Crystal  Space group  System  Functional  Result
half-Heusler ZnLiP  -  under biaxial strain of -1% in the (111) plane  r2SCAN meta-GGA  energy relative to the unstrained cell 1.800 meV/atom; mean in-plane stress, positive in tension -1.827 GPa
orthorhombic B2PAs  Pmc21  under biaxial strain of +1.2% in the (001) plane  rSCAN  energy relative to the unstrained cell 4.754 meV/atom; mean in-plane stress, positive in tension 5.018 GPa
monoclinic Pb5SrTe6  C2/m  under biaxial strain of +3% in the (010) plane  PET-MAD-S 1.6 (machine-learned potential)  energy relative to the unstrained cell 13.24 meV/atom; mean in-plane stress, positive in tension 1.896 GPa
rhombohedral Ag8SF6  R-3  under biaxial strain of +1.5% in the (10-10) plane  SG4  energy relative to the unstrained cell 0.506 meV/atom; mean in-plane stress, positive in tension 0.413 GPa
tetragonal ordered Sn0.5Si0.5O2  I-4  under biaxial strain of +1.5% in the (001) plane  GAM  energy relative to the unstrained cell 0.347 meV/atom; mean in-plane stress, positive in tension 0.455 GPa
rhombohedral Zn4CdSe2Te3  R3m  uniaxially strained by -2% along [1-100]  r2SCAN+D4  energy relative to the unstrained cell 2.128 meV/atom; uniaxial stress, positive in tension -1.253 GPa
orthorhombic VNbO5  Ama2  under biaxial strain of +3.6% in the (001) plane  r2SCAN+D3(BJ)-ATM  energy relative to the unstrained cell 8.573 meV/atom; mean in-plane stress, positive in tension 1.979 GPa
cubic Cu3AsS4  P-43m  uniaxially strained by +1% along [110]  HSE06 hybrid DFT  energy relative to the unstrained cell 0.508 meV/atom; uniaxial stress, positive in tension 0.887 GPa
cubic TiSrO3  Pm-3m  under +3.38% shear between [110] and [001]  DFT-LDA  energy relative to the unstrained cell 5.068 meV/atom; shear stress 4.207 GPa
Ni2SiO4  Fd-3m  +1.6% biaxial strain in the (110) plane, other dimensions held  SevenNet-0 (machine-learned potential)  energy relative to the unstrained cell 6.144 meV/atom; mean in-plane stress, positive in tension 6.229 GPa
tetragonal SrHfO3  I4/mcm  +1.5% biaxial strain in the (110) plane, other dimensions held  r2SCAN meta-GGA  energy relative to the unstrained cell 8.087 meV/atom; mean in-plane stress, positive in tension 6.083 GPa
monoclinic VAg2PO6  C2/m  (010) plane strained biaxially by +2%, remaining dimensions unchanged  DFT (PBEsol)  energy relative to the unstrained cell 3.746 meV/atom; mean in-plane stress, positive in tension 2.298 GPa
monoclinic SnPb5S2Te4  Pm  under biaxial strain of -2.4% in the (100) plane  r2SCAN meta-GGA  energy relative to the unstrained cell 5.550 meV/atom; mean in-plane stress, positive in tension -1.134 GPa
monoclinic Al3InN3P  Pm  (001) plane strained biaxially by -2.25%, remaining dimensions unchanged  SevenNet-0+D3(BJ) (machine-learned potential)  energy relative to the unstrained cell 12.07 meV/atom; mean in-plane stress, positive in tension -6.496 GPa
hexagonal InScS2  P63/mmc  under biaxial strain of -1.5% in the (0001) plane  PET-OMAD-S (machine-learned potential)  energy relative to the unstrained cell 3.060 meV/atom; mean in-plane stress, positive in tension -1.564 GPa
orthorhombic CuC2N3  Cmcm  (010) plane strained biaxially by +2%, remaining dimensions unchanged  r2SCAN+D3(BJ)  energy relative to the unstrained cell 1.981 meV/atom; mean in-plane stress, positive in tension 1.236 GPa
hexagonal SnCu3  P63/mmc  (0001) plane strained biaxially by +2%, remaining dimensions unchanged  PET-OMAD-S (machine-learned potential)  energy relative to the unstrained cell 7.571 meV/atom; mean in-plane stress, positive in tension 4.148 GPa
orthorhombic ordered AlP0.25As0.75  Pmm2  uniaxially strained by -3% along [001]  GFN1-xTB (tight binding)  energy relative to the unstrained cell 3.024 meV/atom; uniaxial stress, positive in tension -1.416 GPa
AlP  P42/mnm  -1.5% uniaxial strain along [001]  GFN1-xTB (tight binding)  energy relative to the unstrained cell 1.632 meV/atom; uniaxial stress, positive in tension -1.588 GPa
orthorhombic ordered Ge0.25Si0.75  Cmcm  (001) plane strained biaxially by -2.25%, remaining dimensions unchanged  r2SCAN meta-GGA  energy relative to the unstrained cell 16.02 meV/atom; mean in-plane stress, positive in tension -5.691 GPa
tetragonal ordered In0.5Al0.5Sb  P-4m2  (001) plane strained biaxially by +2%, remaining dimensions unchanged  r2SCAN meta-GGA  energy relative to the unstrained cell 8.611 meV/atom; mean in-plane stress, positive in tension 2.045 GPa
tetragonal Al4Ni3Fe  P4/mmm  under biaxial strain of -2.4% in the (100) plane  PET-OMAD-S (machine-learned potential)  energy relative to the unstrained cell 6.452 meV/atom; mean in-plane stress, positive in tension -3.782 GPa
tetragonal Si7C  P-4m2  under biaxial strain of +1% in the (001) plane  MS1  energy relative to the unstrained cell 2.244 meV/atom; mean in-plane stress, positive in tension 2.103 GPa
insoluble anhydrite (CaSO4)  -  uniaxially strained by +0.8% along [100]  DFT (PBEsol)  energy relative to the unstrained cell 0.282 meV/atom; uniaxial stress, positive in tension 0.885 GPa